First-principles data

- Sr5AgZn4 [P4/mmm, No. 123]: SevenNet-l3i5 (machine-learned potential) volume per atom 30.5 Å3/atom
- Ge6TeSe5 [Cm, No. 8]: rev-vdW-DF2 volume per atom 24.9 Å3/atom
- Sc3Zr3MnBiSb [P-6, No. 174]: MACE-MPA-0 (machine-learned potential) volume per atom 22.5 Å3/atom
- Ba4FeCuO4F4 [Cmmm]: SevenNet-l3i5 (machine-learned potential) volume per atom 16.9 Å3/atom
- LaRu2GeP [I4mm, No. 107]: DFT (PBEsol) volume per atom 17.4 Å3/atom
- Ba3In2Bi3Sb [Cm, No. 8]: r2SCAN meta-GGA volume per atom 38.6 Å3/atom
- PbCdSn2Te2Se2 [Pmmm]: PET-OMat-S (machine-learned potential) volume per atom 30.0 Å3/atom
- BaCaZn [C2/m, No. 12]: WC (remark: doubtful: it relaxed to a cell whose proportions differ from the given one's by over 8%) volume per atom 35.4 Å3/atom
- CuAgZnSiSe2Te2 [C2, No. 5]: DFT (PBEsol) volume per atom 24.8 Å3/atom
- RbBe4As2P [C2/m, No. 12]: r2SCAN meta-GGA volume per atom 17.3 Å3/atom
- Hf5TiMo2N8 [P2/m, No. 10]: SOGGA volume per atom 10.7 Å3/atom
- ThZrTiO6 [Cm, No. 8]: DFT (PBEsol) volume per atom 13.6 Å3/atom